Simulation summary

r2SCAN+rVV10 predicts that a free-standing (001) film of 6 cation layers cut from monoclinic (P21/c) Hf0.5Zr0.5O2 (Hf and Zr in alternate planes, 1×2 cell, bare) (remark: not checked against measurements) has a surface energy σ (mean of both faces) of 1.84 J/m^2, a ΔE_tot w.r.t. the bulk P21/c phase of 511.1 meV per cation, an energy of the uncleaved crystal above the bulk monoclinic phase (space group P21/c) of 0.4 meV per cation and an abs. face-to-face vacuum-level offset of 0.01 eV. RPBE on rescaled r2SCAN geometries predicts that B at an interstitial site (B_{i}) in AlCo (Pm-3m) (most favorable position, B surrounded by 2 Co and 4 Al atoms, supplied by B2H6 decomposition with H2 evolution) (remark: not checked against measurements; run without spin, though r2SCAN would give the crystal moments) has a solution energy without ZPE correction of 3.14 eV and a zero-point-corrected dissolution energy (zero-point term from r²SCAN) of 2.85 eV. a collision-limit estimate on ωB97M(2)//PBE0-D3(BJ) predicts that the gas-phase reaction MoO2Br2 → MoO2Br + Br (remark: not checked against measurements) has a maximum possible log10 k∞ at 200 °C, k∞ in s⁻¹ of -21.7, a maximum possible log10 k∞ at 300 °C, k∞ in s⁻¹ of -14.9 and a maximum possible log10 k∞ at 400 °C, k∞ in s⁻¹ of -10.1. RPBE ΔSCF on r2SCAN+rVV10 geometries predicts that a C atom (bonded to F and 2 C, and to Mo of the surface) of intact adsorbed hexafluorobutadiene on adsorbate-free Mo (110) facet (areal coverage of 0.89 per square nanometer) (remark: not checked against measurements; at best metastable, as a reacted form is lower) has a core-level C 1s binding-energy shift (relative to C bonded to 2 C and F in gaseous C4F6, after adding the adsorbate-free surface's work function) of -3.47 eV. DFT (PBEsol) gives the band of the rock of PH2 bonded to Si (one mode per cell) at the reacting site after the step PH3(g) → PH2* + H* (at the two atoms of one dimer (bare Si and bare C)) on Si(001)-2×1 surface without adsorbates (2.4 nm² per periodic cell) (remark: not checked against measurements; the product may have lower forms; rough, from few k-points) an infrared band strength per cell, summed over the two in-plane axes of 80 km/mol. PBE0-D3(BJ) predicts that the gas-phase reaction Hf(OMe)3(OiPr) → Hf(OMe)3 + OiPr has a d(Hf-O) to the leaving ligand in the reactant of 1.916 Å, a Σ(Wiberg-Mayer bond orders) to the leaving ligand of 0.97, an inverse compliance constant of the breaking bond of 389 N/m, a Σq_Bader over the atoms of the leaving ligand, reactant state of -0.67 e and an unrelaxed electronic dissociation energy of 511 kJ mol⁻¹. ωB97M-V//ωB97X-D3(BJ) predicts that gaseous ReMe (name: methylrhenium) has a Re 6s contribution to the orbital from which the electron is removed in vertical ionisation of 71 %, a Re 5d contribution to the orbital from which the electron is removed in vertical ionisation of 27 % and an RMS radius of the orbital vacated by vertical ionization of 1.8 Å. transition-state theory on optB88-vdW//r2SCAN+rVV10 predicts that the reaction [C2H5S]* + Hf(NMe2)4 → NMe2* + [C2H5S]Hf(NMe2)3 (Hf(NMe2)4 = tetrakis(dimethylamido)hafnium) at a full inhibitor layer of ethanethiol (bound by EtSH → C2H5S* + ½ H2; 6.1 per nm²) on bare W(110) (1.48 nm² cell, gas at 10 Pa) (remark: not checked against measurements; from a constrained structure, not a true saddle; with estimated vibrations) has a log10 of the forward rate constant from the adsorbed state (s⁻¹) at 250 °C of -42.0. LAK on r2SCAN geometries predicts that an O atom (bonded to 1 In and 3 Zn; 3.49 Å from the defect) at an O vacancy holding one H (charge +1; as H on metal; the missing O was bonded to 2 In, 1 Ga and 1 Zn; nearest metals In at 2.0 Å, Zn at 2.2 Å, In at 2.8 Å, Ga at 3.3 Å and Ga at 3.5 Å) in amorphous InGaZnO4 (cooled at 270 K/ps) (remark: such values missed their lab check; a learned potential made the glass; includes a lasting rearrangement of the glass; the sign means little, as η is near 1) has a ¹⁷O C_Q of -2.32 MHz. r2SCAN-D4//ωB97X-D3(BJ) predicts that the gas-phase ion-pair formation e⁻ + MoMeCl3 → MoCl3⁻ + CH3⁺ + e⁻ (remark: not checked against measurements) has a thermochemical threshold at 0 K of 10.14 eV. RPBE on rescaled rev-vdW-DF2 geometries gives a layer of atomic F on the Ir(111) surface (5.2 at./nm² of F) (remark: the same calculation in rev-vdW-DF2 missed its lab check on pure metals; metastable, as a structure with another adatom moved lies lower) a mean adsorption energy per F atom (F taken from gaseous HF minus ½ H2, negative if exothermic) of 0.49 eV. PBE0-D3(BJ) predicts that the gas-phase reaction Al(OtBu)3 + HF → AlF(OtBu)2 + tBuOH (remark: not checked against measurements) has a ΔH_298K for the reaction of -39.6 kJ mol⁻¹ and a reaction entropy ΔSr (298 K, 1 bar) of 52 J/(mol K). r2SCAN+rVV10 gives the reaction SiHSiH3(g) + H* → SiH2(SiH3)* (insertion in a surface bond) at a surface Sn atom next to Ge on H-covered Ge(001)-2×1 (2.56 nm² cell) a product-state bond length of the newly formed Si–Sn bond of 2.57 Å and a product-state bond length of the newly formed Si–H bond of 1.49 Å. r2SCAN-D4//ωB97X-D3(BJ) gives the polar dissociation of an isolated AsF2Cl molecule to AsF2⁺ and Cl⁻ by electron impact (remark: not checked against measurements) a thermochemical threshold at 0 K of 9.11 eV. PBEsol ΔSCF on r2SCAN geometries gives an O interstitial (O_{i}) in α-Al2O3 (R-3c) (charge 0, atom: Al with 7 O at 1.85 to 2.26 Å, 2.3 Å from the defect) (remark: such values missed their lab check, which had only other elements) an Al 2p BE shift vs. pristine crystal of 0.16 eV. DD-PBE0 on HSE06 geometries predicts that Mn on Ga's site in beta-Ga2O3 (C2/m) (charge 0, spin 2, on the Ga site with 6 O at a mean 2.00 Å, about C1 symmetry, nucleus: Ga with 4 O at 1.81 to 1.87 Å, 3.35 Å from the atom with the most spin) (remark: the isotropic part lacks core polarization) has an A_iso(⁶⁹Ga) of 6.80 MHz and a ⁶⁹Ga anisotropic hyperfine parameter b (A∥ = a + 2b) of 0.56 MHz. LAK on r2SCAN geometries gives an O atom (neighbours Ga at 1.83 Å (which has 4 O), Ga at 1.87 Å (5 O), In at 2.16 Å (5 O); 3.25 Å from the defect) at an O vacancy (charge +1; the missing O was bonded to 1 Ga and 2 Zn; nearest metals Zn at 1.6 Å, Ga at 2.0 Å, Zn at 2.2 Å, Ga at 3.2 Å and In at 3.6 Å) in amorphous In-Ga-Zn oxide (In:Ga:Zn = 1:4:1) (remark: not checked against measurements; a learned potential made the glass; this form is never the stable one in HSE06) an A_iso(¹⁷O) of -27.9 MHz, a smallest-magnitude principal value of the ¹⁷O hyperfine tensor of -18.5 MHz, an intermediate-magnitude principal value of the ¹⁷O hyperfine tensor of -18.9 MHz and a principal value of A(¹⁷O) with the largest magnitude of -46.3 MHz. hybrid DFT (HSE06) gives Si at an interstitial site (Si_{i}) in monoclinic ZrO2 (P2_1/c) a Si–O nearest-neighbour bond length for charge +4 of 1.70 Å, a Si–O nearest-neighbour bond length for charge +2 of 1.67 Å and a Si–O nearest-neighbour bond length for charge 0 of 1.77 Å. DFT (r2SCAN) predicts that interstitial F at the coincidence interface of Al3Sc(111) with N-terminated TiN(111) (most stable site, one solute atom per 0.87 nm², matched at 1:4 surface cells, rotated by 0°, TiN strained by -3.4% and -3.4%) (remark: an idealized interface, with no sites tried inside the TiN) has a shortest F-Al distance from the solute of 1.92 Å, a shortest F-Sc distance from the solute of 2.04 Å, a shortest F-N distance from the solute of 2.47 Å, a Bader charge of solute F of -1.04 e and a Voronoi cell volume of the F solute of 10.8 Å^3. scalar-relativistic LDA predicts that a free pair of neutral silicon and argon atoms (classical trajectories on the repulsive branch of the lowest potential curve found, at the stated c.m. energy) (remark: not checked against measurements) has a transport cross-section σtr at E = 100 eV of 3.31 Å², a transport cross-section σtr at E = 300 eV of 1.75 Å², a transport cross-section σtr at E = 1000 eV of 0.761 Å² and a transport cross-section σtr at E = 3000 eV of 0.321 Å². LAK on r2SCAN geometries gives the Ia-3 phase of In2O3 with tin incorporated at 3.12% of its indium sites (9.5×10²⁰ dopants per cm³) (periodically repeated neutral dopants, site with 6 O neighbors and point symmetry -3, r2SCAN lattice constants of the pristine host, no SOC) (remark: not checked against measurements; another form is close in energy, and other methods may prefer it) a doping-induced valence band edge shift (aligned at the host cores) of -0.040 eV, a fraction of spectral weight preserved at the valence band edge of 96 %, a Sn contribution to the valence band maximum of 0.1 %, a change in CBM energy due to doping, with the host atom cores as reference of -0.082 eV, an unfolded spectral weight of the conduction band minimum of 99 % and a Sn-projected weight of the conduction-band edge of 2.5 %. transition-state theory on rev-vdW-DF2//r2SCAN+rVV10 gives the reaction HfI4 → HfI4* (between the inhibitors) at a full inhibitor layer of 3-hexyne (bound by hexyne → C6H9* + ½ H2; 3.2 per nm²), less one molecule per cell, on bare (0001) face of ruthenium (1.57 nm² periodic slab, gas held at 10 Pa) (remark: not checked against measurements; from a constrained structure, not a true saddle; the inhibitors move aside, over an unknown barrier; the top may be a constrained point on the way into the layer; with estimated vibrations) an Arrhenius Ea of the reaction from the adsorbed state at 250 °C of 0.51 eV, a log10 of the forward rate constant from the adsorbed state (s⁻¹) at 250 °C of 8.5, a log10(k_−1/s⁻¹) for the reverse step at 250 °C of -13.0 and a log10 of the probability of reaction per gas-surface collision at 250 °C of -5.9. ωB97X-D3(BJ) gives the reactant complex (RC) for Si(OCH3)3(CH2CH2CH3) + B(OH)(OSiH3)2 → Si(OCH3)2(CH2CH2CH3)(OB(OSiH3)2) + CH3OH (gas phase) (singlet; second reactant: a molecular model of boron's hydroxyl; surface modeled: silica) a H-O bond distance (bond that forms during the reaction) of 1.82 Å and a hydrogen-oxygen bond order from Mayer analysis for the bond that the reaction forms of 0.05. optB88-vdW//rev-vdW-DF2 predicts that Si2Cl6 adsorbed on Si-terminated NbSi2(10-12) precovered with 3.9 CH3O per nm² (1.53 nm² cell) (remark: the same calculation in rev-vdW-DF2 missed its lab check on clean surfaces; the surface itself rearranges; the layer rearranges into a higher form than its reference, and a lower one may exist; an adsorbed state may be short-lived; it binds differently on the clean surface) has a ΔΔE_ads vs. clean surface (positive = weaker binding) of -0.38 eV. r2SCAN+rVV10//rev-vdW-DF2 predicts that splitting of chemisorbed CH2N into adsorbed CH2 and a nitrogen adatom on Si-terminated CoSi2(111) (remark: not checked against measurements; the surface itself rearranges) has a ΔrE for separately adsorbed species of 0.61 eV. r2SCAN+rVV10 predicts that GaN(0001), with NH2 on three in four of the top Ga atoms and NH3 on the rest, after replacing 8.6 NH2 per nm² by F (1.05 nm² cell) (remark: the polar slab has an unscreened field) has a N_broken (back bonds, per cell) of 0.0. HSE06 on r2SCAN geometries gives antimony-doped SiGe (F-43m) with a dopant concentration of 3.7×10²⁰ atoms/cm³ (1.56% of the germanium replaced) (periodically doped ordered alloy, neutral impurities, r2SCAN cell parameters from before doping, excluding SOC) (remark: not checked against measurements) a no. of mobile electrons per dopant atom of 1 and a calculated energy gap of the pure host crystal of 1.092 eV. HSE06 on r2SCAN geometries gives an O atom (bonded to 4 Zn; 3.64 Å from the defect) at interstitial H (charge -1; as a hydroxyl; nearest metals Zn at 2.2 Å, Zn at 2.4 Å, Zn at 2.4 Å, In at 2.6 Å and Zn at 2.7 Å) in In-Zn-O in the amorphous phase (In:Zn at. ratio 1:3) (remark: such values missed their lab check; a learned potential made the glass; it may ionize in a larger cell; metals trap two of the electrons, and in HSE06 such forms are almost never as stable as charge +1; includes a lasting rearrangement of the glass) a ¹⁷O C_Q of -1.84 MHz. ωB97M-V/SMD//B3LYP-D4 with 12 explicit outer waters predicts that aqueous [VOF5]³⁻ (octahedral, doublet) has a total IAO charge on the outer water molecules of -0.72 e. B2GP-PLYP-D3(BJ)//ωB97X-D3(BJ) predicts that the gas-phase dissociative ionization e⁻ + CH2FCF3 → CF3CH2⁺ (rearranged) + F + 2 e⁻ (parent molecule: 1,1,1,2-tetrafluoroethane) (remark: this method's mean absolute error is over its lab check's limit) has a thermochemical threshold at 0 K of 13.59 eV. DFT (r2SCAN) gives an In atom (bonded to 5 O; 3.47 Å from the defect) at interstitial H (charge -1; as H on metal; nearest metals In at 1.9 Å, In at 1.9 Å, In at 2.9 Å, Zn at 3.3 Å and Ga at 3.4 Å) in In-Ga-Zn oxide (amorphous, 2:1:1 metal atomic ratio) (remark: such values missed their lab check, which had only other elements; a learned potential made the glass; usually not the lowest form at this charge; the sign means little, as η is near 1) a ¹¹⁵In NQCC (C_Q) of -107 MHz and a quadrupole asymmetry parameter η of 0.96. transition-state theory on rev-vdW-DF2//r2SCAN+rVV10 gives the reaction Ru(EtCp)2 → C14H17Ru* + H* (by C-H scission, on the surface's metal atoms; Ru(EtCp)2 = bis(ethylcyclopentadienyl)ruthenium) at a full inhibitor layer of trimethoxy(phenyl)silane (bound by SiPh(OMe)3 → SiC8H11O2* + CH3O*; 1.1 per nm²), less one molecule per cell, on clean (100) surface of TiN (1.78 nm² periodic slab, gas held at 10 Pa) (remark: not checked against measurements; assumes that the H is carried off; from a constrained structure, not a true saddle; other bonds change too; with estimated vibrations) a log10(r_net / s⁻¹) per site at 150 °C, competing reactions neglected of -0.8, a log10(r_net / s⁻¹) per site at 250 °C, competing reactions neglected of -0.8 and a log10(r_net / s⁻¹) per site at 350 °C, competing reactions neglected of -0.8.